compound	symmetry	system	functional	σ_true at 1.2% tensile strain [GPa]	σ_true at 3% tensile strain [GPa]	σ_true at 6% tensile strain [GPa]	σ_true at 9% tensile strain [GPa]
NiAl	Pm-3m	in uniaxial strain normal to (110), lateral lattice held	DFT-PBEsol	3.61	8.45	15.2	20.4